EAM (force field) run on PtCoCu6 [P4/mmm], +0.8% biaxial strain in the (001) plane finished: strain-induced change in total energy = 0.602 meV per atom, average in-plane normal stress (+ tensile, − compressive) = 1.004 GPa
LDA run on Sc2MnCuIn4 [Amm2] finished: DOS near EF (about ±0.2 eV) = 0.719 states/eV per atom, spin polarization near EF = -46.53 %, maximum spin magnetic moment on a single atom = 2.802 μ_B
PBEsol run on Rb2PtF5 [P4/mmm] finished: DOS near EF (about ±0.2 eV) = 0.058 states/eV per atom
PBEsol run on ordered PbMgS0.5Se1.5 [P4mm, tetragonal] finished: CBM effective mass = 0.23 m0